1. Bi1 Cu1 Hf2 N4 in Cmcm: WC (remark: doubtful: the gap is so narrow that the bands may be crossed or inverted) computed band gap Eg 0.10 eV
2. Sn3O4 in P21/c, +1.5% uniaxial strain along [001], other dimensions held: rev-vdW-DF2 electron band mass 0.60 mₑ
3. Cu1 F6 Zr1 in P3̄: r2SCAN+D3(BJ) V/N 13.6 Å³ per atom
4. Ag4 Al1 Cu3 in I4/mmm, +3.6% axial strain in the [001] direction: r2SCAN meta-GGA V/N 14.9 Å³ per atom